We ran transition-state theory on HSE06-D3(BJ)//r2SCAN+rVV10 with a CCSD(T) cluster correction on the etch step (*Si)2(*SiH)SiH + HCl(g) → (*Si)2SiHCl + *SiH2 (HCl breaking the Si-Si dimer bond; biaxially strained by +2%) on (100) silicon with a 2×1 dimer reconstruction and every dimer atom singly H-terminated (periodic slab with a lateral area of 1.23 nm²) (remark: r2SCAN+rVV10 missed its lab check on barriers) and found that its log10 of the rate of crossing the barrier in s⁻¹ (from the gas at 1 Torr, per free site, 25 °C) is -21.3, its log10 of the rate of crossing the barrier in s⁻¹ (from the gas at 1 Torr, per free site, 250 °C) is -10.8, its log10 of the rate of crossing the barrier in s⁻¹ (from the gas at 1 Torr, per free site, 600 °C) is -5.1 and its log10 of the rate constant of crossing the barrier in s⁻¹ (from the adsorbed state, 25 °C) is -15.2.
When the reaction O-H* + Si(nPr)Cl3 → O-SiCl3* + C3H8 (first ligand exchange) on a-SiO2 surface, OH coverage 4.1 nm⁻² (1.45 nm² slab cell) is calculated with transition-state theory on r2SCAN+rVV10 (remark: this method missed its lab check on barriers; one patch of a glass that a learned potential made), the log10 of the rate of crossing the barrier in s⁻¹ (from the gas at 1 Torr, per free site, 100 °C) is -17.6, the log10 of the rate of crossing the barrier in s⁻¹ (from the gas at 1 Torr, per free site, 200 °C) is -14.1, the log10 of the rate of crossing the barrier in s⁻¹ (from the gas at 1 Torr, per free site, 300 °C) is -11.8, the log10 of the rate of crossing the barrier in s⁻¹ (from the gas at 1 Torr, per free site, 400 °C) is -10.1, the log10 of the rate constant of crossing the barrier in s⁻¹ (from the adsorbed state, 100 °C) is -14.4 and the log10 of the rate constant of crossing the barrier in s⁻¹ (from the adsorbed state, 200 °C) is -8.8.